DFT-PBEsol gives GeO2 (space group P21/c) an energy of formation of -1.65 eV/atom. Experimentally, GeO2 (phase not stated) has a formation enthalpy of -535 kJ/mol. MACE-MPA-0 (machine-learned potential) predicts that ZrInGa2 (space group I-4m2) has an energy of formation of -0.38 eV/atom. DFT-r2SCAN predicts that LiBa2CuP2 (space group P-6m2) has an energy of formation of -0.98 eV/atom. DFT-HSE06 gives CsRbK2Cd4As4 (space group C2/m) an energy of formation of -0.48 eV/atom. r²SCAN+D4 gives Na2In2OSe3 (space group C2) an energy of formation of -1.15 eV/atom. DFT-PBEsol predicts that RbBaP (space group F-43m) has an energy of formation of -0.62 eV/atom. DFT-r2SCAN gives CdGeAsSb (space group Cc) an energy of formation of -0.07 eV/atom. SevenNet-l3i5 (machine-learned potential) predicts that In3AlP3Sb (space group Cm) has an energy of formation of -0.26 eV/atom. r²SCAN+SOC gives Fr2AsIBr4 (space group I4mm) an energy of formation of -1.34 eV/atom. DFT (LDA) predicts that CuAgB2S4 (space group I-4) (remark: doubtful: it includes the strain energy of another functional's geometry) has an energy of formation of -0.40 eV/atom. DFT-HSE06 gives VMo2N3 (space group R32) an energy of formation of -0.63 eV/atom. DFT-PBEsol gives VGe2 (space group Fddd) an energy of formation of -0.23 eV/atom. SCAN+rVV10 predicts that Li3PO4 (space group P-43m) has an energy of formation of -2.48 eV/atom. Experimentally, Li3PO4 (phase not stated) has a formation enthalpy of -2095.8 kJ/mol (298.15 K). DFT-r2SCAN gives MgAg2SnS4 (space group I-42m) an energy of formation of -0.67 eV/atom. DFT (LDA) predicts that Ag2MnSnS4 (space group I-42m) (remark: doubtful: it includes the strain energy of another functional's geometry) has an energy of formation of -0.16 eV/atom. DFT-PBEsol gives Cu2MnSnSSe3 (space group Cm) an energy of formation of -0.30 eV/atom.